Calculated properties

Within DFT (PBE), ordered Mg$_{0.5}$Zn$_{0.5}$O (100) (Pmn2$_1$) (9.8 Å film) (remark: doubtful: it includes the strain energy of another functional's geometry) is found to have a surface formation energy of 1.14 J/m².